With HISS, we obtain for a substitutional bismuth dopant complexed with a substitutional bismuth dopant in Si (μ_tot(q = +1) = 1 μB, μ_tot(q = 0) = 0 μB) (remark: one charge is never the lowest (negative U); it has rearranged away from the named sites; the pair isn't bound at some charges; such values missed their lab check) a reorganisation energy λ for q = +1, starting at the q = 0 equilibrium geometry of 0.42 eV.
Calculations on fluorine on the carbon site complexed with a missing carbon atom in 4H-SiC (kk configuration on C sites, total magnetic moment 0 μ_B for q = +3 and 1 μ_B for q = +2, metastable configuration for q = +3) with r2SCAN meta-GGA (remark: such values missed their lab check) yield a reorganisation energy λ for q = +3, starting at the q = +2 equilibrium geometry of 0.49 eV, a Huang-Rhys parameter for charge state +3, from the relaxed geometry of charge state +2 of 11, an effective phonon energy ħΩ in charge state +3, along the +3/+2 configuration coordinate of 39 meV, a reorganisation energy λ for q = +2, starting at the q = +3 equilibrium geometry of 0.55 eV, a Huang-Rhys parameter for charge state +2, from the relaxed geometry of charge state +3 of 11 and an effective phonon energy ħΩ in charge state +2, along the +3/+2 configuration coordinate of 43 meV.
Calculations on carbon on the oxygen site complexed with tin on the hafnium site in monoclinic HfO₂ (3-coordinate O site, mean O–Hf bond length 2.08 Å, spin-only moments 0 μB (charge +2) and 1 μB (charge +1), charge +2 in a higher-lying local minimum) with HSE06 hybrid DFT (remark: a lower electronic state was found; one charge is never the lowest (negative U); such values missed their lab check) yield a reorganisation energy λ for q = +2, starting at the q = +1 equilibrium geometry of 1.27 eV, a Huang-Rhys parameter for charge state +2, from the relaxed geometry of charge state +1 of 35, an effective phonon energy ħΩ in charge state +2, along the +2/+1 configuration coordinate of 31 meV, a reorganisation energy λ for q = +1, starting at the q = +2 equilibrium geometry of 1.35 eV, a Huang-Rhys parameter for charge state +1, from the relaxed geometry of charge state +2 of 38 and an effective phonon energy ħΩ in charge state +1, along the +2/+1 configuration coordinate of 31 meV.
With HSE06 hybrid DFT, we obtain for iridium on the gallium site in β-Ga₂O₃ (space group C2/m) (Ga site in a shell of 6 O, mean radius 2.00 Å, charge states +1 and 0 with net moments of 1 μB and 0 μB respectively) (remark: such values missed their lab check) a reorganisation energy λ for q = +1, starting at the q = 0 equilibrium geometry of 0.78 eV, a Huang-Rhys parameter for charge state +1, from the relaxed geometry of charge state 0 of 13, an effective phonon energy ħΩ in charge state +1, along the +1/0 configuration coordinate of 52 meV, a reorganisation energy λ for q = 0, starting at the q = +1 equilibrium geometry of 0.79 eV, a Huang-Rhys parameter for charge state 0, from the relaxed geometry of charge state +1 of 13 and an effective phonon energy ħΩ in charge state 0, along the +1/0 configuration coordinate of 51 meV.
Calculations on carbon on the silicon site complexed with hafnium on the silicon site in beta-Si₃N₄ (μ_tot(q = -2) = 0 μB, μ_tot(q = -3) = 1 μB) with r2SCAN meta-GGA (remark: it has rearranged away from the named sites; such values missed their lab check) yield a reorganisation energy λ for q = -2, starting at the q = -3 equilibrium geometry of 0.86 eV, a Huang-Rhys parameter for charge state -2, from the relaxed geometry of charge state -3 of 13, an effective phonon energy ħΩ in charge state -2, along the -2/-3 configuration coordinate of 60 meV, a reorganisation energy λ for q = -3, starting at the q = -2 equilibrium geometry of 0.80 eV, a Huang-Rhys parameter for charge state -3, from the relaxed geometry of charge state -2 of 12 and an effective phonon energy ħΩ in charge state -3, along the -2/-3 configuration coordinate of 58 meV.